Computed values

Within PBEsol at r2SCAN's lattice, the P-H pair (P_Si–H_i) in alpha-quartz SiO2 (P3221) (charge state 0, C1 symmetry) is found to have a phosphorus–hydrogen bond distance in the defect center of 1.418 angstrom.